Calculated properties

[r²SCAN molecular dynamics] p(2×2) buckled-dimer model of the bare Si0.5Ge0.5(100) surface, recoil ejection of Si from the surface, kick 25° from the outward normal at a random open azimuth to the Si atom, which has 3 Si-Ge bonds to the surface and lies 0.88 Å below the highest atom, 1.22 nm² cell at 0 K, one trajectory after a recoil of 6.818 eV: upward displacement of the Si atom at 9.34 fs = 0.57 Å, upward displacement of the Si atom at 18.02 fs = 1.06 Å, upward displacement of the Si atom at 27.41 fs = 1.55 Å, upward displacement of the Si atom at 37.96 fs = 2.04 Å, upward displacement of the Si atom at 50.81 fs = 2.51 Å, upward displacement of the Si atom at 69.84 fs = 3.05 Å
[r²SCAN molecular dynamics] Si(111) with a monolayer of H in on-top sites (one per top-layer Si), recoil ejection of Si from the surface, kick along the outward normal to the Si atom, which has 4 Si-Si bonds to the surface and lies 2.26 Å below the highest atom, 1.15 nm² cell at 0 K, one trajectory after a recoil of 13.28 eV: upward displacement of the Si atom at 5.74 fs = 0.54 Å, upward displacement of the Si atom at 11.88 fs = 1.07 Å, upward displacement of the Si atom at 17.35 fs = 1.52 Å, upward displacement of the Si atom at 24.35 fs = 2.06 Å, upward displacement of the Si atom at 30.72 fs = 2.50 Å, upward displacement of the Si atom at 39.22 fs = 3.04 Å